First-principles data

crystal	symmetry	functional	spontaneous magnetization [T]	spin polarization at the Fermi level [%]
triclinic LaMgCo	P-1, No. 2	DFT-r2SCAN	0.18	6
tetragonal Nb3Mn3N	I41md, No. 109	DFT-r2SCAN	0.33	28